First-principles data

compound & symmetry & case & functional & distance between the C-C neighbours that the load stretches most (at 17.5% shear strain) [Å] & distance between the C-C neighbours that the load stretches most (at 21% shear strain) [Å] & distance between the C-C neighbours that the load stretches most (at 24.5% shear strain) [Å] & distance between the C-C neighbours that the load stretches most (at 28% shear strain) [Å] & distance between the C-C neighbours that the load stretches most (at 31.5% shear strain) [Å] & distance between the C-C neighbours that the load stretches most (at 32.6% shear strain) [Å] \\
\hline
C & Fd-3m, cubic & [11-2] shear on (111) at fixed hydrostatic p = 8 GPa, other σ_ij relaxed, σ and ε taken with respect to the unsheared state at p & r²SCAN & 1.600 & 1.615 & 1.630 & 1.643 & 1.658 & 1.674 \\